[PBEsol on r2SCAN+rVV10 geometries] vacuum-separated Hf0.5Zr0.5O2 (101) slab containing 8 cation planes and constructed from the non-centrosymmetric orthorhombic structure (space group Pca2_1), c as the polar axis, Hf layers alternating with Zr layers, 37 Å² surface cell with 2 H2O added to each side and 1 H⁺ removed from the positive side and placed on the negative side (remark: not checked against measurements; the bare film is only metastable): energy change from the bare film (per cell, taking up H2O, negative if favorable) = -7.523 eV
[one-shot HSE06 on r2SCAN+rVV10 orbitals and geometries] a free-standing (100) film of 6 cation layers cut from non-polar orthorhombic (Pbcn) ZrO2, indexed on a 5.0 × 5.6 × 5.2 Å cell, with 1 × (O replaced by 2 F) on each face per 29 Å² cell (remark: not checked against measurements; the Pbcn crystal isn't quite a minimum; the bare film is only metastable): energy change from the bare film (per O replaced by 2 F, taking up HF and giving off H2O, negative if favorable) = -2.880 eV, change in ionisation energy from the bare film (from the bulk band edge, mean of both faces) = 1.13 eV
[HSE06 on r2SCAN+rVV10 geometries] vacuum-separated HfO2 (101) slab containing 6 cation planes and constructed from the non-centrosymmetric orthorhombic structure (space group Pca2_1), polar direction c, 36 Å² surface cell with 1 H⁺ attached to the negative face and 1 OH⁻ to the positive face (remark: not checked against measurements; the bare film is only metastable): energy change from the bare film (per pair of charges put on the faces, taking up H2O, negative if favorable) = -3.076 eV